Computed values

cyclo[CH(SiCl)CHCHCHCH]* → C5H5* + SiCl* on the Si-terminated IrSi(011) surface (b < a < c)
functional: RPBE//rev-vdW-DF2
activation barrier from the adsorbed reactant: 0.59 eV